Simulation summary

RbNaZnS2 (rubidium sodium zinc sulfide) [C2/c, no. 15], (100) surface plane, t_film = 10.1 Å | LDA (remark: doubtful: it includes the strain energy of another functional's geometry) | surface energy σ: 0.6 J m⁻²
Co2Ge (cobalt germanide) [Pnma, no. 62] | r²SCAN+rVV10 | DOS within ~0.4 eV of E_F: 0.767 states/eV per atom | DOS spin polarization near E_F: -44.22 % | largest atomic spin magnetic moment: 1.200 μ_B
intermetallic Ru4Ir [R-3m, no. 166], Cu atom occupying an Ir lattice site (Cu_Ir), 1/7 substitution | r²SCAN | DOS within ~0.4 eV of E_F: 0.980 states/eV per atom
Sn3GeS4Se4, sheet | HSE06 | length of lattice vector a: 3.690 Å | unit-cell edge length b: 12.74 Å | thickness between the outermost atoms: 3.307 Å
TiBi2, (101) film, about 9 Å thick | HSE06 | computed bandgap energy: 0.0 eV
intermetallic TiIn3 [I4/mmm, no. 139], neutral vacancy on the Ti sublattice (V_Ti), 36 atoms per supercell | HISS | DOS within ~0.4 eV of E_F: 0.379 states/eV per atom
Cs2CdGeTe4 [I-42m] | TM | harmonic average of the effective mass of holes over crystal directions: 0.581 m0
1T-TiTe2 [P-3m1, no. 164], Sc atom occupying a Ti lattice site (Sc_Ti), 1/9 substitution | r²SCAN+SOC | DOS within ~0.4 eV of E_F: 0.388 states/eV per atom
Pd3Au4 [Immm], (010) surface, 7.9 Å film | HSE06 (remark: doubtful: it includes the strain energy of another functional's geometry) | surface energy σ: 1.3 J m⁻²
ordered K0.4Li0.6I [C2/m, no. 12], neutral vacancy on the Li sublattice (V_Li) (6-fold site), 30-atom supercell, referenced to the pure elements | GGA-PBEsol | formation energy E_f: 3.4 eV
IrCoCu2Al6 [P3m1], Ni substituting for Cu (next to 8 Al and 3 Co), 25% Ni | r²SCAN | length of lattice vector a: 4.085 Å | lattice parameter c: 10.01 Å | ⟨d_NN⟩ (dopant site, 11-fold coordination): 2.566 Å | relative change in mean atomic volume: -0.798 %
Rb2TlCl5 (rubidium thallium chloride) [I4mm, no. 107] | optB88-vdW | computed bandgap energy: 2.2 eV
intermetallic TaRuAu [I4mm, no. 107] | GGA-PBEsol | lowest zone-centre optic mode frequency (negative when imaginary): 118.3 cm^-1
ZnIrF6 (zinc iridium fluoride) [R-3, no. 148] | GGA-PBEsol | DOS within ~0.4 eV of E_F: 0.618 states/eV per atom | DOS spin polarization near E_F: -59.11 % | largest atomic spin magnetic moment: 0.547 μ_B
NiV2O6 [Amm2], (010) surface, 5.3 Å film | HSE06 | surface energy σ: 0.4 J m⁻²
La3Y2ScTe6 (lanthanum yttrium scandium telluride) [C2/m, no. 12], neutral antisite Te on the Y sublattice (Te_Y), 36-atom supercell, referenced to the pure elements | SevenNet-0 (machine-learned potential) | formation energy E_f: 0.9 eV